At the r²SCAN+rVV10 level, the etch step (*O)3Si(OH) + HF(g) + NH3(g) → (*O)3SiF + H2O(g) + NH3(g) (HF replacing OH, with NH3 as the proton's relay) on silylated a-SiO₂ (OSiMe3: 2.1 nm⁻², OH: 2.1 nm⁻²) (at the Si that starts bonded to O at 1.60, O at 1.61, O at 1.62 and O at 1.65 Å, whose 1.62 Å bond breaks, 1.45 nm² cell) (remark: not checked against measurements; a proton is already shared or passed in the adsorbed state; one patch of a glass that a learned potential made; one site of one small amorphous model) shows an E_coads (both molecules before reaction, negative when bound) of -1.56 eV.